{"compound": "CrPt4 intermetallic", "space_group": "I4/m", "method": "WC", "remark": "not the ground state", "density of electronic states g(E) within roughly 0.2 eV on either side of the Fermi level [states/eV per atom]": 1.508, "spin polarisation in the vicinity of the Fermi level [%]": 21.17, "maximum atom-resolved spin moment [μ_B]": 2.315}
{"compound": "silver gold gallium oxide (AgAu3Ga4O8)", "space_group": "R-3m", "method": "MACE-MPA-0 (machine-learned potential)", "heat of formation [eV per atom]": -1.3}
{"compound": "Pt6CdAl intermetallic", "space_group": "P4/mmm", "method": "r2SCAN-L", "density of electronic states g(E) within roughly 0.2 eV on either side of the Fermi level [states/eV per atom]": 0.855}
{"compound": "CrMo3 intermetallic", "space_group": "Fm-3m", "system": "pressure: 5 GPa", "method": "DFT (r2SCAN)", "remark": "doubtful", "mean Fermi speed [10⁵ m/s]": 3.754}
{"compound": "V5W3", "space_group": "P4/mmm", "method": "SevenNet-l3i5 (machine-learned potential)", "lowest zone-center optical phonon frequency (negative if imaginary) [cm^-1]": 48.65}
{"compound": "Al2B4As3PSb2", "space_group": "Cm", "system": "under uniaxial strain of +3% in the [010] direction, other dimensions fixed", "method": "SCAN+rVV10", "computed minimum vertical band gap [eV]": 0.527}
{"compound": "platinum zinc silicide (Pt2ZnSi2)", "space_group": "P-3m1", "system": "pressure: 8 GPa", "method": "HSEsol", "cell volume per atom [Å³ per atom]": 15}
{"compound": "Ta2W9Mo intermetallic", "space_group": "P-3m1", "system": "under biaxial strain of -0.8% in the (11-20) plane", "method": "EAM (force field)", "cell volume per atom [Å³ per atom]": 16}
{"compound": "titanium cobalt platinum silicide (Ti3Co2PtSi3)", "space_group": "Cm", "method": "DFT (r2SCAN)", "D_calc [g/cc]": 6.768, "mean nearest-neighbor separation [Å]": 2.361, "unit-cell parameter a [Å]": 13.09, "unit-cell edge length b [Å]": 3.854, "c [Å]": 5.361, "β angle of the conventional unit cell [degrees]": 101.0}
{"compound": "InAl5As4Sb2", "space_group": "P3m1", "method": "PET-OMAD-S (machine-learned potential)", "cell volume per atom [Å³ per atom]": 26}
{"compound": "zirconium manganese germanide (ZrMnGe)", "space_group": "I4/mmm", "system": "under uniaxial strain of +2.25% in the [001] direction", "method": "PBEsol+SOC", "density of electronic states g(E) within roughly 0.2 eV on either side of the Fermi level [states/eV per atom]": 0.729, "maximum atom-resolved spin moment [μ_B]": 2.007, "magnitude of the largest atomic orbital magnetic moment [μ_B]": 0.014}
{"compound": "Ag5Al4 intermetallic", "space_group": "I4/mmm", "method": "PET-MAD-S 1.6 (machine-learned potential)", "heat of formation [eV per atom]": 0.0}